DFT results

| formula | symmetry | system | functional | remark | surface formation energy [J/m²] |
|---|---|---|---|---|---|
| (001)-oriented WGeSi surface | Cmcm, #63 | d_slab = 9.3 Å | DFT-r2SCAN | doubtful: it includes the strain energy of another functional's geometry | 2.1 |